First-principles data

crystal  system  method  remark  CBM depth below vacuum [eV]
GeS  sheet, in the unit cell of GeSe  vdW-DF-C09  -  3.6
Ge2SSe  sheet  HSE06@PBE  -  3.3
AsSbSTe2  sheet  PBE+SOC  -  4.3
BiInSe3 (bismuth indium selenide)  sheet, uniaxially strained in-plane by +3.6%, normal to a shortest lattice vector, remaining dimensions unchanged  DFT-LDA  -  5.5
In5GaTe6 (indium gallium telluride)  sheet  r²SCAN  -  3.8
Bi3SSbSeTe4  sheet  PBE+D3  doubtful  4.5
InNb2S4ScSe4  sheet, under an in-plane biaxial strain of +1%  r²SCAN  doubtful  5.6
MoSeTe  sheet  DFT-LDA  doubtful  4.3